With r²SCAN+SOC, we obtain for Au2Pd3In (space group P-6m2) a density of states within about 0.2 eV of the Fermi level of 1.128 states/eV per atom. Calculations on MoRh2Al (space group P4/mmm) with WC+SOC yield a density of states within about 0.2 eV of the Fermi level of 0.394 states/eV per atom and a mean Fermi velocity of 5.052 10⁵ m/s. Calculations on tetragonal MnTi$_{4}$ (space group I4/m) (lattice parameters set to Ti$_{4}$Mo values) with hybrid DFT (HSE06) yield a density of states within about 0.2 eV of the Fermi level of 1.018 states/eV per atom. Calculations on cubic InMgSc$_{2}$ (space group Fm$\bar{3}$m) with DFT (r2SCAN) yield a density of states within about 0.2 eV of the Fermi level of 0.777 states/eV per atom, a mean Fermi velocity of 2.714 10⁵ m/s, a Drude plasma energy (mean over directions) of 2.904 eV and a resistivity times mean free path, ρλ (mean over directions) of 18.88 10⁻¹⁶ Ω m². Calculations on TiPd2 (space group I4/mmm) (+3% uniaxial strain along [100], other dimensions held) with hybrid DFT (HSE06) yield a density of states within about 0.2 eV of the Fermi level of 0.429 states/eV per atom, a mean Fermi velocity of 4.101 10⁵ m/s, an energy relative to the unstrained cell of 6.036 meV/atom and a uniaxial stress, positive in tension of 4.581 GPa. Calculations on ZrV2C2 (space group Immm) (on the lattice of ZrTa2C2) with DFT (r2SCAN) yield a density of states within about 0.2 eV of the Fermi level of 0.444 states/eV per atom, a Drude plasma energy (mean over directions) of 3.258 eV and a resistivity times mean free path, ρλ (mean over directions) of 18.11 10⁻¹⁶ Ω m². With r²SCAN-L, we obtain for cubic Fe$_{3}$Ir (space group Pm$\bar{3}$n) a density of states within about 0.2 eV of the Fermi level of 0.574 states/eV per atom, a spin polarisation near the Fermi level of 23.24 % and a largest spin moment on one atom of 2.773 μB. With hybrid DFT (HSE06), we obtain for hexagonal NSiTi$_{2}$ (space group P6$_{3}$/mmc) a density of states within about 0.2 eV of the Fermi level of 0.266 states/eV per atom.